First-principles data

Formula  System  Method  Remark  Effective correlation energy U [eV]
O interstitial in amorphous In-Ga-Zn-O (In:Ga:Zn = 3:1:2)  at a site where it rests at charge 0 as a peroxide ion, with O bonded to In at 2.12 Å, In at 2.20 Å, and O bonded to Zn at 2.03 Å, In at 2.19 Å, In at 2.27 Å  r²SCAN  a learned potential made the glass; not checked against measurements, and a related check on crystals missed; a single hole may be bound too weakly; one site in one model  0.37
O_i in a-In-Ga-O (In:Ga = 1:5)  at a site where it rests at charge 0 as a peroxide ion, with O bonded to Ga at 1.88 Å, In at 2.13 Å, and O bonded to Ga at 1.86 Å  DD-PBE0  a learned potential made the glass; not checked against measurements, and a related check on crystals missed; a single hole may be bound too weakly; one site in one model; includes a lasting rearrangement of the glass  -0.78
self-trapped-hole peroxide state (q = +2) in amorphous InGaZnO₄ quenched at 3 K/ps  on atoms within a few Å of an O site at the top of the valence band, originally bonded to Ga at 1.86 Å, Zn at 1.88 Å, In at 2.10 Å, Zn at 2.15 Å  HISS  a learned potential made the glass; not checked against measurements, and a related check on crystals missed; a single hole may be bound too weakly; one site in one model  -1.42
an interstitial O2 molecule in amorphous In-Ga-Zn oxide (In:Ga:Zn = 3:2:1)  at a site beside a void where it rests at charge 0 as a triplet O2 molecule, with O bonded to Zn at 2.36 Å, and O bonded to no metal  HSE06  a learned potential made the glass; not checked against measurements, and a related check on crystals missed; one site in one model  0.07